Simulation summary

formula, space group, case, theory, remark, result
gaseous GaMe2(CH2Ph), -, name: (benzyl)dimethylgallium, binary-encounter-Bethe (BEB) theory on G0W0 levels//ωB97X-D3(BJ), not checked against measurements, "rate coefficient for ionization by electron impact (Maxwell–Boltzmann distribution, k_BT_e = 2 eV) 9.9e-16 m³/s; rate coefficient for ionization by electron impact (Maxwell–Boltzmann distribution, k_BT_e = 3 eV) 6.9e-15 m³/s; rate coefficient for ionization by electron impact (Maxwell–Boltzmann distribution, k_BT_e = 5 eV) 4e-14 m³/s; rate coefficient for ionization by electron impact (Maxwell–Boltzmann distribution, k_BT_e = 10 eV) 2e-13 m³/s"
bulk solid phase of CrF3, R-3c, etch reaction CrF3(s) + CH4(g) → CrF2(CH3)(g) + HF(g), rev-vdW-DF2//r2SCAN+rVV10, only r2SCAN+rVV10 has a lab check's verdict, overall reaction energy per removed atom 4.19 eV